Calculated properties

PBEsol on HSE06 geometries predicts that Ga on Al's site next to Mg on Al's site in theta-Al2O3 (C2/m) (charge +1, spin 1, on the Al site with 4 O at a mean 1.77 Å and the Al site with 6 O at a mean 1.93 Å, about C1 symmetry, nucleus: Al with 4 O at 1.73 to 1.83 Å, 3.56 Å from the atom with the most spin) has an e²qQ/h of ²⁷Al of 8.14 MHz and a ∫(ρ↑ − ρ↓) dV over the atom's Voronoi cell of -0.002 electrons.

r2SCAN on HSE06 geometries predicts that Pd_{Al} in wurtzite aluminum nitride (charge +2, spin 1/2, about Cs symmetry, nucleus: Al with 4 N at 1.87 to 1.96 Å, 3.21 Å from the atom with the most spin, mean of 2 alike) has an e²qQ/h of ²⁷Al of 5.91 MHz and a ∫(ρ↑ − ρ↓) dV over the atom's Voronoi cell of 0.003 electrons.